Simulation summary

* Sn substituting for Ga, with H added, near the a-Al2O3/a-InGaZnO4 interface, 0.6 Å deep in a-InGaZnO4, measured from interface 1: HSE (remark: one site in one model; a metastable level; includes a wider rearrangement of the stack; this method missed its lab check) defect level (+1/0) above E_V of a-InGaZnO4 1.59 eV
* V_O with NH added, near the amorphous SiO2/amorphous InGaZnO4 interface, 1.2 Å deep in a-InGaZnO4, measured from interface 2: HSE (remark: one site in one model; a metastable level; the glass itself may hold the carrier; the passivant doesn't stay bonded at the defect; this method missed its lab check) defect level (+2/+1) above E_V of a-InGaZnO4 1.82 eV
* an O vacancy with added 2 H near the interface of amorphous HfO2 on amorphous InGaZnO4, 2.4 Å into the amorphous InGaZnO4 from interface 1: HSE (remark: one site in one model; one charge is only metastable; the glass itself may hold the carrier; includes a wider rearrangement of the stack; this method missed its lab check) defect level (+2/+1) above E_V of a-InGaZnO4 3.18 eV, defect level (+2/0) above E_V of a-InGaZnO4 3.13 eV, defect level (+1/0) above E_V of a-InGaZnO4 3.08 eV